DFT results

compound & symmetry & system & theory & remark & density of states within about 0.2 eV of the Fermi energy [states/eV per atom] \\
\hline
CuCo4Y5 & P4/mmm & on the lattice of Sc5Co4Cu & rev-vdW-DF2 & doubtful & 0.575 \\